With PBEsol, we obtain for a C2NbTa(001) slab in I4_1/amd, tetragonal (6.7 Å thin film) a specific surface energy of 1.8 J/m2.
With HSE06, we obtain for the (11-20) surface of Pb5STe4 in R-3m (4.5 Å film) a specific surface energy of 0.2 J/m2.
With SevenNet-0 (machine-learned potential), we obtain for a BaPtSrZn(11-20) slab in R3m, rhombohedral (4.4 Å thin film) a specific surface energy of 0.3 J/m2.
With PBEsol, we obtain for a La4Sc(110) slab in I4/mmm, tetragonal (10.2 Å thin film) a specific surface energy of 0.9 J/m2.
With AM05, we obtain for the (11-20) surface of LuCuO2 in R-3m (5.1 Å film) (remark: doubtful: it includes the strain energy of another functional's geometry) a specific surface energy of 1.2 J/m2.
Calculations on a Ce2O2S(11-20) slab in P-3m1, trigonal (5.9 Å thin film) with PBEsol yield a specific surface energy of 1.1 J/m2.
With r²SCAN+rVV10, we obtain for an AgGaSc(11-20) slab in P6_3/mmc, hexagonal (4.4 Å thin film) a specific surface energy of 1.5 J/m2.
With HSE06, we obtain for an AuLa2OP2(110) slab in C2/m, monoclinic (8.0 Å thin film) (remark: doubtful: it includes the strain energy of another functional's geometry) a specific surface energy of 1.1 J/m2.
With PBEsol, we obtain for an AgHfZn(100) slab in P4/nmm, tetragonal (7.8 Å thin film) a specific surface energy of 1.7 J/m2.
Calculations on a CuHfP2(101) slab in P4/nmm, tetragonal (9.9 Å thin film) with SevenNet-l3i5 (machine-learned potential) yield a specific surface energy of 1.2 J/m2.
Calculations on the (0001) surface of Co3Al4 in R-3m (19.2 Å film) with r2SCAN yield a specific surface energy of 1.8 J/m2.
Calculations on the (100) surface of BaAgSF in P4/nmm (4.2 Å film) with HSE06 yield a specific surface energy of 0.5 J/m2.